DFT results

compound; functional; remark; result
amorphous Zn0.7Ga0.3O1.15; r2SCAN+rVV10; a learned potential made the glass; "material density 5.394 g cm⁻³; elastic modulus 93.9 GPa; mean cationic coordination number ⟨CN⟩ 4.22; mean bond length ⟨d⟩ 1.948 angstrom; energy of formation -1.71 eV/atom"
amorphous ZrHfSiOxNy (Zr:Hf:Si = 53:32:15, O:N = 62:38); r2SCAN+rVV10; a learned potential made the glass; "material density 6.609 g cm⁻³; elastic modulus 141 GPa; mean cationic coordination number ⟨CN⟩ 5.80; mean bond length ⟨d⟩ 2.102 angstrom; energy of formation -2.77 eV/atom"
amorphous ZrHfAlSiOxNy (Zr:Hf:Al:Si = 64:16:12:8, O:N = 87:13); r2SCAN+rVV10; a learned potential made the glass; "material density 5.712 g cm⁻³; elastic modulus 139 GPa; mean cationic coordination number ⟨CN⟩ 5.94; mean bond length ⟨d⟩ 2.078 angstrom; energy of formation -3.28 eV/atom"
amorphous In0.33Ga0.26Sn0.22Zn0.19O1.515; r2SCAN+rVV10; a learned potential made the glass; "material density 6.216 g cm⁻³; elastic modulus 108 GPa; mean cationic coordination number ⟨CN⟩ 5.18; mean bond length ⟨d⟩ 2.050 angstrom; energy of formation -1.79 eV/atom"
amorphous As31Ga18Se51; r2SCAN+rVV10; a learned potential made the glass; "material density 4.642 g cm⁻³; elastic modulus 25.0 GPa; CN_avg 2.85; mean bond length ⟨d⟩ 2.439 angstrom; energy of formation -0.263 eV/atom"
amorphous Al0.5Ta0.37Si0.13O1.935; a learned potential; -; "mass density ρm 4.728 g cm⁻³; atomic number density 72.65 atoms/nm³; mean cationic coordination number 4.714"
amorphous Hf0.52Zr0.31Ta0.17O2.085; r2SCAN+rVV10; a learned potential made the glass; "material density 7.961 g cm⁻³; elastic modulus 139 GPa; mean cationic coordination number ⟨CN⟩ 6.38; mean bond length ⟨d⟩ 2.095 angstrom; energy of formation -3.57 eV/atom"
amorphous Al92Sr8 oxide; r2SCAN+rVV10; a learned potential made the glass; "material density 3.258 g cm⁻³; elastic modulus 142 GPa; mean cationic coordination number ⟨CN⟩ 4.72; mean bond length ⟨d⟩ 1.907 angstrom; energy of formation -3.23 eV/atom"
amorphous Fe0.71Zr0.17Co0.12; r²SCAN; a learned potential made the glass; "material density 7.571 g cm⁻³; CN_avg 12.5; mean bond length ⟨d⟩ 2.685 angstrom; energy of formation 0.0433 eV/atom"
amorphous Si0.115As0.39Te0.411Se0.084; a learned potential; -; "mass density ρm 4.730 g cm⁻³; atomic number density 31.13 atoms/nm³; ⟨CN⟩ 2.672"
amorphous Si58Y28Li14 oxide; r2SCAN+rVV10; a learned potential made the glass; "material density 3.234 g cm⁻³; elastic modulus 77.9 GPa; mean cationic coordination number ⟨CN⟩ 4.60; mean bond length ⟨d⟩ 1.926 angstrom; energy of formation -3.19 eV/atom"
amorphous In0.57Sn0.21Zn0.13Hf0.09O1.585; r2SCAN+rVV10; a learned potential made the glass; "material density 6.940 g cm⁻³; elastic modulus 116 GPa; mean cationic coordination number ⟨CN⟩ 5.62; mean bond length ⟨d⟩ 2.120 angstrom; energy of formation -1.95 eV/atom"